Computed values

DFT (r2SCAN) predicts that rhombohedral La<sub>4</sub>Mn<sub>7</sub>CoGe<sub>4</sub> (space group R3m) (remark: doubtful: it includes the strain energy of another functional's geometry) has an energy of mixing from LaCo2Ge and LaMn2Ge in the R-3m structure of -21.05 meV/atom.